orthorhombic CS2 (Pnma)
functional: r²SCAN+D3(BJ)
formation energy: 0.19 eV/atom

hexagonal VGe2 (P6_222)
functional: MS-PBEl
density of states within about 0.2 eV of the Fermi energy: 0.619 states/eV per atom

rhombohedral ScGeSbSe4 (R3m), (0001)-plane biaxial strain: +0.8%
functional: r²SCAN+rVV10
mean atomic volume: 25.3 Å3/atom

trigonal Ti3SeTe5 (P3m1), under +1.5% shear between [1-100] and [11-20]
functional: DFT (LDA)
density of states within about 0.2 eV of the Fermi energy: 0.483 states/eV per atom